DFT results

compound  functional  remark  electron barrier [eV]  hole barrier [eV]
film of trigonal Ta2C(10-10) on columbite-type MgNb2O6(110)  r2SCAN+rVV10 with HSE06 band edges  this method failed a lab check: a barrier's change between two metals on one substrate  0.595  4.59
Fm-3m Ag(111) on I41/a CaMoO4(101)  r2SCAN+rVV10 with HSE06 band edges  this method failed a lab check: a barrier's change between two metals on one substrate  1.43  3.39
P4/mmm FePt(101) on P3221 SiO2(10-10)  r2SCAN+rVV10 with HSE06 band edges  this method failed a lab check: a barrier's change between two metals on one substrate  3.92  3.95
film of face-centered cubic Au(111) on rhombohedral MnTiO3(0001)  r2SCAN+rVV10 with HSE06 band edges  this method failed a lab check: a barrier's change between two metals on one substrate  2.30  1.05
film of hexagonal Hf(0001) on tetragonal Ga2AsP(112) [zincblende (110)]  r2SCAN+rVV10 with HSE06 band edges  this method failed a lab check: a barrier's change between two metals on one substrate  0.726  1.03
P4/mbm Nb3Si2(100) on Pm-3m K3OI(100)  r2SCAN+rVV10 with HSE06 band edges  this method failed a lab check: a barrier's change between two metals on one substrate  0.245  2.11
Ho on GaSb(110)  r2SCAN with HSE06 band edges  this method failed a lab check: a barrier's change between two contacts on one III–V crystal; this method failed a lab check: a barrier's change between two nitrides or other such compounds on Si or Ge; 4f levels left out  0.265  0.272
LaSi on AlGaAs2(110)  r2SCAN with HSE06 band edges  this method failed a lab check: a barrier's change between two contacts on one III–V crystal; this method failed a lab check: a barrier's change between two nitrides or other such compounds on Si or Ge  0.960  0.779
film of orthorhombic NiSi(011) on orthorhombic SrCaSn(100), lattice match 4  r2SCAN+rVV10 with HSE06 band edges  this method failed a lab check: a barrier's change between two metals on one substrate  0.325  0.294
film of face-centered cubic Au(100) on tetragonal ThOS(001)  r2SCAN+rVV10 with HSE06 band edges  this method failed a lab check: a barrier's change between two metals on one substrate  -0.0655  1.91
film of hexagonal NbB2(0001) on monoclinic As2Te3(100)  r2SCAN+rVV10 with HSE06 band edges  this method failed a lab check: a barrier's change between two metals on one substrate  0.414  0.252
film of β-Ta2N(0001) on hexagonal WS2(0001)  r2SCAN+rVV10 with HSE06 band edges  this method failed a lab check: a barrier's change between two metals on one substrate  0.608  0.896
film of cubic TiN(100) on orthorhombic Rb2P3(011), lattice match 2  r2SCAN+rVV10 with HSE06 band edges  this method failed a lab check: a barrier's change between two metals on one substrate  0.716  0.641
monolayer PdSe2 on HfN(100)  r2SCAN+rVV10 with HSE06 band edges  the sheet didn't stay whole; this method failed a lab check: a barrier's change between two contacts, against spectra  1.11  1.14
film of tetragonal YSi2(001) on monoclinic La2Si2O7(001)  r2SCAN+rVV10 with HSE06 band edges  this method failed a lab check: a barrier's change between two metals on one substrate  2.52  4.43
film of monoclinic Pt3Si(11-1) on trigonal GaAsO4(0001)  r2SCAN+rVV10 with HSE06 band edges  this method failed a lab check: a barrier's change between two metals on one substrate  0.830  4.48